First-principles data

formula & symmetry & case & theory & remark & magnetic moment [μB per atom] \\
\hline
Mg14CuCoO16 & P4/mmm & (001)-plane biaxial strain: -3% & PBEsol & doubtful: a reported test of magnetic order or of stability may not show what is said of it & 0.09 \\